First-principles data

We ran PBEsol ΔSCF on r2SCAN+rVV10 geometries on a surface Ti atom (bonded to 6 O; 1.4 Å below the adsorbate-free surface's top heavy atom) beside the adsorbed product of the step O-Ti(OEt)3* + H2O → O-Ti(OH)(OEt)2* + EtOH (earlier: Ti(OEt)4 monomer binds at O-H and loses OEt as EtOH) on hydroxylated anatase TiO2(001), with 4.7 terminal OH per nm² (coverage 0.78 per nm²) (remark: its lab check passed, but had no case like this; the real surface's full reconstruction is left out; its calibration, in a metal, may not carry over; the product may have lower forms; less sure for a transition metal in a compound) and found that its Ti 2p3/2 core ionization energy (relative to the vacuum level of the surface with no adsorbate, calibrated using one experimental peak) is 462.68 eV.
When a pair made of a barium substitutional on hafnium and an aluminum substitutional on hafnium in monoclinic hafnium dioxide (q = -3) is calculated with r²SCAN, the QTAIM charge of a single O atom 3.1 Å away from the defect centre is -1.39 e, the QTAIM charge of a single O atom 3.3 Å away from the defect centre is -1.33 e, the Bader charge of one O atom 3.4 Å from the defect center (lower value of the 2 types at that distance) is -1.44 e, the O QTAIM charge (single atom, 3.4 Å from the defect centre, higher-valued of 2 site types there) is -1.29 e, the avg. Bader charge (2 O sites, 3.5 Å from defect center) is -1.28 e and the QTAIM charge of a single O atom 3.7 Å away from the defect centre is -1.44 e.
When an ordered monolayer of the thiol C12H26S (R-SH → RS* + ½ H2, R = dodecyl) on clean Ta-terminated θ-TaN(0001) (surface density 3.84 molecules per nm², 2 in each cell) is calculated with rev-vdW-DF2 (remark: this kind of calculation missed its lab check), the coating thickness t (highest atom of the surface before coating to highest atom of the monolayer, H ignored) is 12.3 angstrom.
When the dissociation of adsorbed HCOOH into adsorbed COOH and H on CO-precovered Ir(211) (9.1 CO per nm²) (supercell area of 1.09 nm²) is calculated with optB88-vdW//rev-vdW-DF2 (remark: not checked against measurements), the surface reaction energy ΔE, each adsorbate in its own cell is -0.29 eV.